cuprite (red copper oxide), arsenic on the oxygen site by r²SCAN (remark: this charge state isn't settled) => d_min(As–Cu), q = +1 2.18 Å, distance of the As atom from the lattice site, charge +1 0.51 Å